We ran DD-r²SCAN on the H_i-N_O associate in quartz (SiO2) (space group P3221) (most favourable atomic arrangement for each defect charge) (remark: not checked against measurements) and found that its ε(+/0) − E_v is 2.96 eV, its pressure dependence of the (+1/0) level above E_V, d(E_T − E_V)/dP is 21 meV/GPa and its pressure coefficient of the depth of the (+1/0) charge transition level below the conduction band edge is 108 meV/GPa. When an O atom (neighbours Zn at 2.09 Å (which has 4 O), Ga at 2.12 Å (4 O), In at 2.16 Å (5 O), Zn at 2.32 Å (5 O); 2.39 Å from the defect) at an O vacancy (charge +1; the missing O was bonded to 2 Ga and 1 Zn; nearest metals Ga at 1.5 Å, Ga at 1.6 Å, Zn at 3.0 Å, Zn at 3.1 Å and Zn at 3.5 Å) in amorphous indium gallium zinc oxide with an atomic ratio of In:Ga:Zn = 1:3:6 is calculated with r²SCAN (remark: a learned potential made the glass; this form is never the stable one in HSE06), the s contribution to the local spin moment in the PAW sphere is 0.011 electrons and the p-projected spin density integrated over the atomic PAW sphere is 0.080 electrons. We ran GGA-PBEsol on hcp-Ru STGB (10-11)[1-210] with Nb solute (one impurity atom per 0.66 nm²) (remark: the same calculation in r2SCAN missed its lab check) and found that its segregation energy at the preferred site with respect to the substitutional position in bulk Ru (negative = exothermic) is -0.42 eV. When Mo solute at the fcc Cu Σ3 (111)[1-10] STGB (coherent twin) (taking the place of copper atoms, 3.01 solute atoms per square nanometre) is calculated with PBEsol + Landauer transport (remark: the same calculation in r2SCAN missed its lab check on pure metals' clean boundaries; the solute hardly binds there; the solute's site lies off the boundary plane; may not be converged), the increase in resistance-area product over the clean boundary is 0.896 fΩ m², the area-normalized resistance is 0.922 fΩ m², the mean electron reflectance is 50.7 % and the Landauer–Büttiker conductance per unit area is 0.5497 ×10¹⁵ S/m². We ran r²SCAN+rVV10 on an N atom (in BCl2H5HfN3; bonded to 2 H, B and Hf) of the adsorbed product of the step Hf-N-H* + BCl3 → Hf-N-BCl2* + HCl (earlier: HfCl4 binds at N-H and loses Cl as HCl, then NH3 replaces the grafted group's Cl with NH2, releasing HCl (three times)) on β-Si3N4 (0001) with surface densities of 6.0 nm⁻² for NH2 and 6.0 nm⁻² for NH (coverage 0.67 × 10¹⁴ cm⁻²) (remark: the product may have lower forms) and found that its N–H bond length is 1.01 Å, its N–B bond length is 1.56 Å, its N–Hf bond length is 2.35 Å and its vertical distance above the highest heavy atom of the adsorbate-free surface is 2.6 Å. When SiClI(ads) → SiI(ads) + Cl(ads) on NiSi(111) with mixed Ni/Si termination is calculated with r²SCAN+rVV10//rev-vdW-DF2 (remark: the same calculation in rev-vdW-DF2 missed its lab check; the surface itself rearranges; a bond is so stretched that an adsorbate may be little more than its pieces; no saddle, as the path falls straight to the products; further bonds break past the saddle), the barrier along the proposed path, relative to the adsorbed reactant is 0.26 eV. We ran HSE on Br_O in α-SnO (remark: this method missed its lab check) and found that its q_max (stable charge states) is 1 e and its lowest value of q among the stable charge states is 0.00 e. We ran DD-RSH-CAM on interstitial C in alpha-quartz GeO2 (space group P3121) (remark: a lower state may be missing; the host's gap may be too wide; not converged with the cell's size; this method missed its lab check) and found that its ε(4+/2+) − E_v is 3.88 eV, its E_c − ε(4+/2+) is 4.78 eV, its ε(2+/0) − E_v is 4.63 eV and its E_c − ε(2+/0) is 4.03 eV. We ran B2GP-PLYP-D3(BJ)//ωB97X-D3(BJ) on gaseous SbH2(vinyl) (name: dihydrido(vinyl)antimony) (remark: not checked against measurements; the ion is at best metastable) and found that its adiabatic electron affinity (AEA) is -0.57 eV and its vertical detachment energy of the anion is 0.50 eV. We ran binary-encounter-Bethe (BEB) theory on Hartree-Fock orbitals with an ωB97M-V threshold on gaseous SBr2 (name: sulfur dibromide) (remark: not checked against measurements) and found that its total ionization cross section at an incident electron energy of 70 eV is 11.2 Å², its total ionization cross section at an incident electron energy of 100 eV is 10.5 Å², its total ionization cross section at an incident electron energy of 200 eV is 7.84 Å², its total ionization cross section at an incident electron energy of 500 eV is 4.38 Å² and its total ionization cross section at an incident electron energy of 1000 eV is 2.60 Å². We ran optB88-vdW//rev-vdW-DF2 on breakdown of CH2CCHCCH already adsorbed on molybdenum (111) into CH2CCH* and CHC* (remark: the same calculation in rev-vdW-DF2 missed its lab check) and found that its E_TS − E_IS, with the adsorbed reactant as initial state is 0.62 eV and its transition-state energy relative to the gas-phase reactant is -4.31 eV. We ran PBEsol + transition-state theory with r²SCAN vibrations on Al3Os2 (space group I4/mmm) (0.2 atomic percent excess osmium) (remark: the same calculation in r2SCAN missed its lab check on diffusion in compounds; uses lower magnetic states in which it wasn't relaxed; a lower path may exist) and found that its Arrhenius activation energy of the basal-plane mass-transport diffusion coefficient of complete formula units (not a tracer coefficient) at 300 °C is 2.66 eV, its base-10 logarithm of the in-plane (basal) formula-unit diffusion coefficient for net, non-tracer transport, in cm²/s, at 100 °C is -39.3, its base-10 logarithm of the in-plane (basal) formula-unit diffusion coefficient for net, non-tracer transport, in cm²/s, at 300 °C is -26.7 and its base-10 logarithm of the in-plane (basal) formula-unit diffusion coefficient for net, non-tracer transport, in cm²/s, at 400 °C is -23.2. When a Zn atom (bonded to 5 O; 3.65 Å from the defect) at an O vacancy (charge 0; the missing O was bonded to 2 In and 2 Zn; nearest metals Zn at 1.7 Å, In at 1.8 Å, In at 2.1 Å, Zn at 2.9 Å and Zn at 3.5 Å) in amorphous In-Zn oxide (In:Zn = 1:2) is calculated with r²SCAN (remark: not checked against measurements; a learned potential made the glass; it may ionize in a larger cell; with the core hole its sign may differ), the initial-state contribution to the Zn 1s binding energy shift from the average over Zn atoms in the defect-free film is -0.03 eV and the initial-state Zn 1s core-level binding energy shift relative to the same atom in the defect-free structure is 0.01 eV. We ran GGA-PBEsol on polar orthorhombic (Pca21) ZrO2 ((111) film at -2% biaxial strain, lowest unconstrained path found for polarization reversal in 32 formula units) (remark: not checked against measurements) and found that its energy barrier for polarization reversal is 22.7 meV per formula unit. We ran harmonic transition-state theory on rev-vdW-DF2 on the decomposition of surface-bound Ta(CH2)(CH3)2Cl2 to surface-bound Ta(CH3)2Cl2 and CH2 on silicon-terminated TaSi2(10-12) (remark: this method missed its lab check on barriers; the barrier may be far too high, as the path may not begin at the reactant's lowest pose) and found that its lg(k_fwd/s⁻¹) at 200 °C is 2.5, its lg(k_fwd/s⁻¹) at 300 °C is 4.2 and its lg(k_fwd/s⁻¹) at 400 °C is 5.5. We ran r²SCAN+rVV10 on a surface O atom (bonded to Ga, and to Hf of the adsorbate; 0.4 Å below the adsorbate-free surface's top heavy atom) beside the adsorbed product of the step O-H* + HfCl4 → O-HfCl3* + HCl on amorphous InGaZnO4 with 6.9 OH groups/nm² (coverage 0.86 × 10¹⁴ cm⁻²) (remark: one small patch, and a learned potential made the glass; the surface is metastable, as it has a lower form; the product may have lower forms) and found that its O–Ga bond length is 1.83 Å and its surface–adsorbate O–Hf bond length is 1.86 Å.